## CO2 [Ima2]
PBEsol results
largest C–ligand distance in the first coordination shell: 1.406 Å

## Ta₃WC₄ [#12], ε_biax = +1.5% in the (001) plane
PBE results
largest C–ligand distance in the first coordination shell: 2.267 Å
lattice strain perpendicular to the (001) planes: -0.900 %

## HfZr₂WC₄ [#8], +1% uniaxial deformation along [001]
PBEsol results
largest C–ligand distance in the first coordination shell: 2.355 Å
mean lateral strain ε_lat: -0.223 %

## GeC3O8 [C2], +3% biaxial strain in the (001) plane
r²SCAN results
largest C–ligand distance in the first coordination shell: 1.503 Å
lattice strain perpendicular to the (001) planes: -2.124 %

## HfZrCN [Cm], -1.6% uniaxial strain along [100]
LDA results
largest C–ligand distance in the first coordination shell: 2.282 Å
mean lateral strain ε_lat: 0.389 %

## Hf₂TiC₃ [#10], ε_biax = -3.6% in the (001) plane
PBEsol results
largest C–ligand distance in the first coordination shell: 2.269 Å
lattice strain perpendicular to the (001) planes: 2.126 %

## Ge₆SiC₅ [#8], at p = 12 GPa
r²SCAN results
largest C–ligand distance in the first coordination shell: 2.162 Å
volume strain ε_V: -7.486 %

## SnSi₃CGe₃ [#8], -1.2% uniaxial deformation along [001]
PBE results
largest C–ligand distance in the first coordination shell: 1.914 Å
mean lateral strain ε_lat: 0.249 %

## HfZr2MoC2N2 [Cm], +1.5% biaxial strain in the (001) plane
r²SCAN results
largest C–ligand distance in the first coordination shell: 2.492 Å
lattice strain perpendicular to the (001) planes: -1.133 %

## CoCuC₂ [#38], at p = 3 GPa
PBE results
remark: doubtful: the run may have ended in a false, metastable or unconverged electronic or spin state
largest C–ligand distance in the first coordination shell: 1.468 Å
volume strain ε_V: -3.879 %

## TaNb3C2N2 [Cm], +1% uniaxial strain along [010]
LDA results
largest C–ligand distance in the first coordination shell: 2.158 Å
mean lateral strain ε_lat: -0.403 %

## ordered Si₃.₅Ge₀.₅C₃ [#44]
PBE results
largest C–ligand distance in the first coordination shell: 1.993 Å

## Ni₂TeCS₂ [#4], ε_biax = -0.5% in the (001) plane
PBE results
largest C–ligand distance in the first coordination shell: 2.083 Å
lattice strain perpendicular to the (001) planes: 0.519 %

## Sn₂CO₆ [#21], at p = 12 GPa
PBE results
largest C–ligand distance in the first coordination shell: 1.375 Å
volume strain ε_V: -20.67 %

## natrite (sodium carbonate), +2% uniaxial deformation along [001]
PBEsol results
largest C–ligand distance in the first coordination shell: 1.297 Å
mean lateral strain ε_lat: -0.361 %

## SrYCo₄C₄ [#22], ε_biax = -2% in the (001) plane
PBEsol results
largest C–ligand distance in the first coordination shell: 1.959 Å
lattice strain perpendicular to the (001) planes: 2.164 %

## Ti₄Mo₄C₅ [#8], ε_biax = -1% in the (010) plane
PBE results
largest C–ligand distance in the first coordination shell: 2.174 Å
lattice strain perpendicular to the (010) planes: 0.688 %

## CsB₂C₆ [#38], +1.6% uniaxial deformation along [010]
PBE results
largest C–ligand distance in the first coordination shell: 1.539 Å
mean lateral strain ε_lat: -0.213 %

## Si₅C₃Ge₂ [#44]
LDA results
largest C–ligand distance in the first coordination shell: 1.991 Å

## SnSi2CGe2 [Imm2], +2.4% biaxial strain in the (010) plane
PBE results
largest C–ligand distance in the first coordination shell: 1.899 Å
lattice strain perpendicular to the (010) planes: -0.935 %

## Ta₂W₂CN₃ [#44], -1.2% uniaxial deformation along [100]
r²SCAN results
largest C–ligand distance in the first coordination shell: 2.215 Å
mean lateral strain ε_lat: 0.246 %

## ordered Ge₀.₂₅Si₀.₇₅C [#8], ε_biax = -1% in the (001) plane
PBE results
largest C–ligand distance in the first coordination shell: 1.909 Å
lattice strain perpendicular to the (001) planes: 0.361 %

## GeSn₂C₂ [#44], at p = 0.5 GPa
rev-vdW-DF2 results
largest C–ligand distance in the first coordination shell: 1.888 Å
volume strain ε_V: -0.853 %

## Nb₂CN [#74]
PBE results
largest C–ligand distance in the first coordination shell: 2.227 Å

## Ti₄CN₃ [#47]
PBEsol results
largest C–ligand distance in the first coordination shell: 2.128 Å

## GeSi₆C [#6], ε_biax = +3% in the (010) plane
PBEsol results
largest C–ligand distance in the first coordination shell: 2.115 Å
lattice strain perpendicular to the (010) planes: -1.989 %

## ZnSnCSe [#24], -1.5% uniaxial deformation along [010]
PBE results
largest C–ligand distance in the first coordination shell: 2.180 Å
mean lateral strain ε_lat: 0.564 %

## PbC₂O₄ (lead oxalate) [#2], ε_biax = -0.5% in the (001) plane
rev-vdW-DF2 results
largest C–ligand distance in the first coordination shell: 1.276 Å
lattice strain perpendicular to the (001) planes: 0.551 %

## CSi₇ [#38]
r²SCAN results
largest C–ligand distance in the first coordination shell: 2.134 Å

## Nb₄SiCN₂ [#12], ε_biax = +1.5% in the (001) plane
PBE results
largest C–ligand distance in the first coordination shell: 2.259 Å
lattice strain perpendicular to the (001) planes: -0.876 %

## Hf₃CN₂ [#11], ε_biax = -2% in the (001) plane
r²SCAN results
largest C–ligand distance in the first coordination shell: 2.262 Å
lattice strain perpendicular to the (001) planes: 1.375 %

## TaNb2CO2 [Cm], +1.5% uniaxial strain along [010]
PBE results
largest C–ligand distance in the first coordination shell: 2.290 Å
mean lateral strain ε_lat: -0.372 %